First-principles data

formula  system  theory  remark  result
clean (010) face of orthorhombic NiSi (Pnma, shortest axis b)  surface Ni atom (bonded to H and 4 Si, and to Si of the adsorbate; 0.1 Å below the adsorbate-free surface's top heavy atom) beside reacted SiH2 (split into SiH (on Ni and Si) and H (on Ni)), coverage 0.89 × 10¹⁴ cm⁻²  PBEsol ΔSCF on r2SCAN+rVV10 geometries  its lab check passed, but had no case like this; the thin slab distorts; the surface is metastable, as it has a lower form; its calibration, in a metal, may not carry over; other products may be lower  Ni 2p3/2 binding energy (referenced to the Fermi level, calibrated to one measured line) 853.00 eV
bare NiAl(110)  surface Ni atom (bonded to 6 Al and 4 Ni, and to C of the adsorbate; level with the adsorbate-free surface's top heavy atom) beside reacted Ni(CO)4 (split into C3NiO3 (on Al and Ni) and CO (on Ni)), coverage 1.08 per nm²  PBEsol ΔSCF on r2SCAN+rVV10 geometries  its lab check passed, but had no case like this; other products may be lower  Ni 2p3/2 binding energy (referenced to the Fermi level, calibrated to one measured line) 853.70 eV; binding energy offset of the nickel 2p3/2 photoemission peak from the substrate's own peak 0.83 eV